Computed values

Q: What does r2SCAN give for an O atom (bonded to 2 Ga and 1 Zn; 3.85 Å from the defect) at interstitial H (charge +1; as a hydroxyl; nearest metals Ga at 2.4 Å, Ga at 2.5 Å, Zn at 2.9 Å, Zn at 3.1 Å and Ga at 3.2 Å) in amorphous InGaZnO₄ with a low mass density of 5.24 g cm⁻³ (remark: not checked against measurements; a learned potential made the glass; without the cell's charged background, about 0.2 eV higher per unit of positive charge; with the core hole its sign may differ)?
A: The ΔEB(O 1s, initial state) with respect to the pristine-film O average is 0.20 eV and the O 1s binding energy shift without final-state effects, relative to the same atom in the absence of the defect is 0.17 eV.

Q: What does rev-vdW-DF2 give for Ti in place of one Al atom 4.2 Å below the Al/Ru-terminated RuAl(110) surface?
A: The signed vertical distance of Ti above the clean slab's top atoms is -4.21 Å, the off-site displacement of Ti is 0.00 Å, the closest titanium–ruthenium contact distance is 2.60 Å, the closest titanium–aluminum contact distance is 2.98 Å, the AIM atomic charge q_Ti is 1.32 e and the maximum atomic displacement d_max in the host is 0.04 Å.

Task: estimate the ωB97X-D3(BJ) result for the pre-reaction complex of the gas-phase ligand exchange AlH(CH₃)₂ + AlI₃ → AlH(CH₃)I + Al(CH₃)I₂ (singlet state).
Answer: Al-C bond distance (bond that forms during the reaction) 4.01 Å and Al-C MBO (bond formed on reaction) 0.00

Task: estimate the a collision-limit estimate on CCSD(T)//PBE0-D3(BJ) result for the gas-phase reaction SiCpMe3 → SiMe3 + Cp (remark: not checked against measurements).
Answer: log10 of the upper limit to the high-pressure-limit rate constant (s⁻¹) at 200 °C -15.8, log10 of the upper limit to the high-pressure-limit rate constant (s⁻¹) at 300 °C -9.6 and log10 of the upper limit to the high-pressure-limit rate constant (s⁻¹) at 400 °C -5.3